Computed values

r2SCAN gives ordered Rb₀.₅Na₀.₅H in Amm2 an enthalpy of formation of -0.18 eV per atom.
MACE-MPA-0 (machine-learned potential) gives H₄MgCdO₄ in P1 an enthalpy of formation of -1.53 eV per atom.
LDA predicts that CdCu₂Sr in R3̄m (remark: doubtful: it includes the strain energy of another functional's geometry) has an enthalpy of formation of -0.07 eV per atom.
optPBE-vdW predicts that ZrKRb₂OF₅ in I4mm has an enthalpy of formation of -3.32 eV per atom.